Compound, Symmetry, Functional, Tuned share of exact exchange at short range [%], Spread of the Wannier function that it's tuned on [Å²]
BaS₃Sn, Pnma, an optimally tuned hybrid (PBE-based), 29.8, 2.50
Al₂Os, I4/mmm, an optimally tuned hybrid (PBE-based), 13.5, 2.67